Computed values

CH₃ on Cp-precovered Ir(211) (1.6 Cp/nm²), in-plane cell area 1.82 nm² / rev-vdW-DF2 / nearest-neighbour C_ads–Ir_surf distance 2.10 Å / nearest-neighbour H_ads–Ir_surf distance 1.88 Å / longest C-H bond length in the adsorbate 1.19 Å